DFT results

r2SCAN gives Zn substituting for Al in ScAlIn2O6 (R3) (1 in 4) a substitution energy of 6.11 eV. PBE+D3(BJ) predicts that Sn substituting for In (site 3 of 3) in In5Ga2P7 (Cm) (1 in 10) (remark: doubtful: it includes the strain energy of another functional's geometry) has a substitution energy of 1.06 eV. MACE-MPA-0 (machine-learned potential) predicts that Mo at the Zr position in HfN₄Ti₂Zr (No. 47) (1 of 4 replaced) has a substitution energy of 2.39 eV. r2SCAN+D3(BJ) gives Se at the S position in corderoite (Cl₂Hg₃S₂) (No. 199) (1 of 8 replaced) (remark: doubtful: it includes the strain energy of another functional's geometry) a substitution energy of -0.01 eV. PBE+D3(BJ) predicts that Se substituting for Cl in TaAsCl (P-6m2) (1 in 8) has a substitution energy of -0.17 eV. PBE+D3 predicts that Te substituting for P in In4PN3 (P-43m) (1 in 4) (remark: doubtful) has a substitution energy of 0.59 eV. SevenNet-0+D3(BJ) (machine-learned potential) predicts that Sn substituting for Si in CrSi2 (P6422) (1 in 18) has a substitution energy of 2.01 eV. PBE+D3(BJ) gives Cu at the Mn position in Bi₂MnTe₄ (No. 166) (1 of 4 replaced) (remark: doubtful) a substitution energy of 0.67 eV. PBE gives Mg substituting for Sc (site 3 of 3) in ScAlN2 (Cm) (1 in 6) a substitution energy of 3.37 eV. LDA gives As at the Sb position (next to 3 Ga and 1 In) in CuPt-ordered GaInSb₂ (1 of 14 replaced) a substitution energy of -0.04 eV. r2SCAN predicts that Se at the P position in GaInP₂ (No. 12) (1 of 18 replaced) (remark: doubtful: it includes the strain energy of another functional's geometry) has a substitution energy of -1.18 eV. PBE gives B at the N position (next to 3 Mo and 3 Nb) in MoN₃Nb₂ (No. 187) (1 of 12 replaced) (remark: doubtful: it includes the strain energy of another functional's geometry) a substitution energy of 0.42 eV. PBEsol predicts that Ni at the Rh position in RhZr₂ (No. 140) (1 of 8 replaced) has a substitution energy of 0.64 eV. PET-OMat-S (machine-learned potential) gives Co at the Ni position in fluorite-type NiSi₂ (1 of 16 replaced) a substitution energy of -0.64 eV. PBE gives N substituting for C (5-fold site) in rhombohedral Al4C3 (R-3m) (1 in 12) (remark: doubtful) a substitution energy of -1.34 eV. PBE gives Ga at the Al position in AlAsIn₅P₅ (No. 156) (1 of 4 replaced) (remark: doubtful: it includes the strain energy of another functional's geometry) a substitution energy of 0.45 eV. PBE gives Si at the Al position (next to 6 Al, 2 Cu and 4 Ni) in Al₂CuNi (No. 10) (1 of 16 replaced) (remark: doubtful: it includes the strain energy of another functional's geometry) a substitution energy of 0.24 eV. BLYP gives Nb at the Sn position in O₇Sn₂Sr₃ (No. 63) (1 of 4 replaced) (remark: doubtful) a substitution energy of -4.30 eV. MACE-MPA-0 (machine-learned potential) predicts that Se substituting for P in NbP (I41md) (1 in 18) has a substitution energy of 1.24 eV. PBE predicts that Ga at the In position in InP (1 of 16 replaced) has a substitution energy of -0.25 eV. PBE predicts that Pt substituting for Pd in LiPd2Sn (Fm-3m) (1 in 16) has a substitution energy of 0.03 eV. PBEsol predicts that K at a substitutional site in Rb (No. 229) (1 of 32 replaced) has a substitution energy of 0.02 eV. r2SCAN gives S at the N position (next to 6 Zr) in CHf₂N₃Zr₂ (No. 160) (1 of 12 replaced) (remark: doubtful) a substitution energy of 1.82 eV. PBE gives Si at the Sb position (next to 3 Al and 1 In) in AlIn₄P₃Sb₂ (No. 8) (1 of 6 replaced) (remark: doubtful: it includes the strain energy of another functional's geometry) a substitution energy of 1.00 eV. PBE predicts that Br at the S position in SSeZn₂ (No. 115) (1 of 8 replaced) (remark: doubtful) has a substitution energy of 1.52 eV. PET-OMAD-S (machine-learned potential) predicts that P at the S position (4-fold site) in AgS₃Ta (No. 63) (1 of 18 replaced) has a substitution energy of 1.26 eV. r2SCAN gives Pd at the Pt position in Ir₇Pt (No. 65) (1 of 4 replaced) a substitution energy of 0.16 eV. r2SCAN+rVV10 gives Hf at the Ti position in C₂SiTi (No. 160) (at a (0001) biaxial strain of -1% (ordered structure's axes), site fraction 1/16) a substitution energy of 0.44 eV. rev-vdW-DF2 gives As at the Te position (3-fold site) in Bi₂GeTe₄ (No. 166) (1 of 16 replaced) a substitution energy of 0.77 eV. PBE gives Bi at the Te position (site 2 of 3) in Hg₂Se₃Te₃Zn₄ (No. 156) (1 of 9 replaced) (remark: doubtful: it includes the strain energy of another functional's geometry) a substitution energy of 1.50 eV. PBEsol predicts that F at the O position (site 2 of 6) in CuO₂Zn (No. 156) (1 of 18 replaced) has a substitution energy of -1.26 eV. PBE+D3(BJ) predicts that Ta at the W position (site 4 of 4) in S₅Se₃W₄ (No. 156) (1 of 12 replaced) has a substitution energy of -0.61 eV.